According to hybrid DFT (HSE06), BaAg2PtAu in I4mm has a calculated band gap of 0.00 eV.
At the r2SCAN0 level, zinc-blende ZnO shows a calculated band gap of 3.38 eV. Experiment gives it a band gap of 3.27 eV (zinc blende).
At the hybrid DFT (HSE06) level, TiNbSi2 in Immm shows a calculated band gap of 0.00 eV.
At the rev-vdW-DF2 level, Rh3In in I4/mmm (constrained to the Pd3In lattice) shows a calculated band gap of 0.00 eV.
According to hybrid DFT (HSE06), BaGa2Se2Te2 in Cccm has a calculated band gap of 1.92 eV.
At the vdW-DF-cx level, LaPtAsO6 in P312 shows a calculated band gap of 2.24 eV.
At the M06 level, indium orthophosphate (InPO4) in Cmmm (strained +1.8% in shear between [010] and [100]) shows a calculated band gap of 3.61 eV. When unstrained InPO4 (orthorhombic, Cmcm) is measured, the band gap is 4.5 eV.
At the AM05 level, SrCuO6I in P312 (+0.75% uniaxial strain along [1-100]) shows a calculated band gap of 0.23 eV.
At the hybrid DFT (HSE06) level, Al2Ga3BP6 in Pmm2 shows a calculated band gap of 1.57 eV.
At the DFT-LDA level, Ag2ZnSiSe2S2 in C2 shows a calculated band gap of 1.18 eV.
According to HSEsol, TaNi2Si2 in I4/mmm (constrained to the HfNi2Si2 lattice) has a calculated band gap of 0.00 eV.
According to DFT-LDA, YScInN3 in P3m1 (-2% biaxial strain parallel to (0001)) has a calculated band gap of 0.88 eV.
At the DFT-LDA level, BaRuCuGe2 in I-4m2 shows a calculated band gap of 0.00 eV.
At the hybrid DFT (HSE06) level, In2GaBP3Sb in Amm2 shows a calculated band gap of 0.96 eV.
At the DFT (r2SCAN) level, La2AlInO6 in R-3 shows a calculated band gap of 4.91 eV.
At the HSE12 level, Nb5W3 in P4/mmm shows a calculated band gap of 0.00 eV.